Simulation summary

According to SevenNet-l3i5 (machine-learned potential), orthorhombic TiCoNi$_2$Al$_2$ in Amm2 (remark: doubtful: it relaxed to a cell whose proportions differ from the given one's by over 8%) has a compression modulus of 158 GPa. At the GGA-PBE level, a neutral S vacancy (site 2 of 4) in Ta2WMoS8 in Pmm2 (24-atom cell) shows a density of states N(E) averaged over approximately E$_F$ ± 0.4 eV of 0.245 states/eV per atom. At the HSE06@PBE level, MoSeTe in R3m shows a calculated band-gap energy of 0.93 eV. In experiments on bulk Cu (phase not stated), the band gap is 0 eV (a metal, no gap). At the GGA-PBE level, the (10$\bar{1}$0) surface plane of hcp Cu (8.7 Å thick layer) shows a calculated band-gap energy of 0.00 eV. At the MACE-MPA-0 (machine-learned potential) level, a neutral vacant Si site (site 3 of 7) in trigonal ordered Ge$_{0.25}$Si$_{1.75}$C in P3m1 (36-atom supercell, referenced to the pure elements) (remark: doubtful: it includes the strain energy of another functional's geometry) shows an energy of formation of -0.97 eV. As measured, InAs (phase not stated) has a work function of 4.5 eV (2e+17 carriers per cm³, 4 K, electron field emission). According to rSCAN, the (001) surface plane of rock-salt InAs in Fm$\bar{3}$m (8.5 Å thick layer) has a work function of 4.85 eV. According to r²SCAN, rhombohedral ordered InP$_{0.5}$Sb$_{0.5}$ in R3m has a density of states N(E) averaged over approximately E$_F$ ± 0.2 eV of 0.022 states/eV per atom. As measured, bulk Lu (P63/mmc) has a band gap of 0 eV (a metal, no gap). At the LDA level, the (0001) surface plane of hexagonal Lu in P6$_3$/mmc (8.0 Å thick layer) shows a calculated band-gap energy of 0.00 eV. According to GGA-PBEsol, trigonal Pd$_2$AgSn$_2$ in P3m1 has a density of states N(E) averaged over approximately E$_F$ ± 0.4 eV of 0.315 states/eV per atom. According to rev-vdW-DF2, a 2D form of trigonal CrSeTe in P3m1 (2 monolayers) has a density of states N(E) averaged over approximately E$_F$ ± 0.2 eV of 0.547 states/eV per atom, a spin polarization near E$_F$ of 65.79 % and a largest local magnetic moment (spin contribution) of 2.593 Bohr magnetons. At the RPBE level, the (001) surface plane of MnP-type PtSi (11.9 Å thick layer) (remark: doubtful: it includes the strain energy of another functional's geometry) shows a specific surface energy of 1.40 J/m². At the vdW-DF2 level, a neutral vacant Mg site in orthorhombic MgScGaO$_4$ in Imma (28-site supercell) shows a calculated widest gap in the density of states around E$_F$ of 2.574 eV and a calculated HOMO-LUMO gap of 0.179 eV.